Computed values

r2SCAN run on Li2NdErSe4 in P2/m finished: electron effective mass = 0.47 m_e
r2SCAN+rVV10 run on Tl3HoSc2Te6 in C2/m finished: electron effective mass = 0.83 m_e
r2SCAN run on SrHfV2O8 in C2/m finished: electron effective mass = 1.30 m_e
r2SCAN+U run on Li3Ni4SbO8 in C2/m finished: electron effective mass = 0.49 m_e
r2SCAN+rVV10 run on lutetium oxybromide in R-3m finished: electron effective mass = 1.30 m_e
r2SCAN+rVV10 run on K3Tm2BiSe6 in C2/m finished: electron effective mass = 0.77 m_e
r2SCAN+rVV10 run on Ba2AsAt in R-3m finished: electron effective mass = 0.45 m_e
r2SCAN+U run on Ba2YFe3O8 in P4/mmm finished: electron effective mass = 3.30 m_e